First-principles data

Calculations on Mo on Hf's site in monoclinic HfO2 (space group P21/c) (net spin 1 μB at charge +1 and 2 μB at charge 0) with HSE06 yield a configuration coordinate displacement ΔQ for the +1/0 transition of 1.86 amu^½ Å and a maximum displacement of any atom between the q = +1 and q = 0 geometries of 0.11 Å.
With HSE06, we obtain for As on Si's site next to interstitial H in α-quartz SiO2 (space group P3221) (net spin 1 μB at charge -1 and 0 μB at charge -2, in a metastable form at charge -2) (remark: it has rearranged away from the named sites; one charge is never the lowest (negative U); the pair isn't bound at some charges) a configuration coordinate displacement ΔQ for the -1/-2 transition of 7.12 amu^½ Å and a maximum displacement of any atom between the q = -1 and q = -2 geometries of 0.62 Å.